| crystal | symmetry | theory | calculated gap between filled and empty bands at the mesh's k-points, which can be wider than the band gap (0 if under 0.1 eV) [eV] |
|---|---|---|---|
| LaCo4Si12 | Im-3 | DFT-PBE | 0.00 |